Calculated properties

- diamond cubic Si in Fd-3m, no. 227, nearest-neighbor Al_Si–Al_Si pair, net charge 0 e: r²SCAN (remark: such values missed their lab check; one k-point can split like atoms by about 0.3 eV; the frozen core may make Si's shifts 10 to 20% too large) initial-state Si 2p binding-energy shift from the perfect crystal (mean over 6 atoms 3.0 Å from the defect's centre) -0.36 eV, initial-state Si 2p binding-energy shift from the perfect crystal (mean over 2 atoms 4.1 Å from the defect's centre) -0.07 eV, initial-state Si 2p binding-energy shift from the perfect crystal (mean over 4 atoms 4.8 Å from the defect's centre) 0.11 eV, initial-state Si 2p binding-energy shift from the perfect crystal (mean over 2 atoms 4.9 Å from the defect's centre) 0.06 eV